At the HSE06 level, monoclinic Rb2HfF4Cl2 (space group No. 12) shows an elastic Debye temperature θD of 165.2 K.

At the PBEsol level, trigonal MgZn2Se3 (magnesium zinc selenide) (space group No. 156) shows an elastic Debye temperature θD of 255.6 K.

At the PBEsol level, tetragonal CaLaSe2 (calcium lanthanum selenide) (space group No. 123) shows an elastic Debye temperature θD of 289.0 K.

According to PBEsol, Rb2I2BrCl (space group P-1) (2 + 2 superlattice) has an elastic Debye temperature θD of 101.5 K.

According to PBEsol, rhombohedral Li4CaAs2 (lithium calcium arsenide) (space group No. 166) has an elastic Debye temperature θD of 440.9 K.

According to PBEsol, Cd2MnTe3 (space group P63mc) (remark: not the ground state) has an elastic Debye temperature θD of 157.7 K.

At the PBEsol+U level, chalcopyrite ZnSiN2 shows an elastic Debye temperature θD of 762.2 K.

At the HSE06 level, tetragonal TaZnGaGe (tantalum zinc gallium germanide) (space group No. 119) shows an elastic Debye temperature θD of 372.0 K.

According to PBEsol, triclinic CdPb5S2Se4 (space group No. 1) has an elastic Debye temperature θD of 197.2 K.

At the PBEsol level, trigonal CsIrSe2 (cesium iridium selenide) (space group No. 164) shows an elastic Debye temperature θD of 235.4 K.

According to MACE-MPA-0+D3(BJ) (machine-learned potential), cubic BaSrZrPdO6 (space group No. 216) has an elastic Debye temperature θD of 469.2 K.

At the MACE-MPA-0 (machine-learned potential) level, YMoO4 (space group C2/c) shows an elastic Debye temperature θD of 461.9 K.

According to PBEsol, orthorhombic Li2GeSSe2 (space group No. 36) has an elastic Debye temperature θD of 218.0 K.

At the PBEsol level, tetragonal Zn4S2SeTe (space group No. 82) shows an elastic Debye temperature θD of 290.2 K.

According to HSE06, tetragonal LiSr2CuO4 (lithium strontium copper oxide) (space group No. 123) has an elastic Debye temperature θD of 465.4 K.

At the r2SCAN level, orthorhombic K2PdF3Br (space group No. 38) shows an elastic Debye temperature θD of 208.6 K.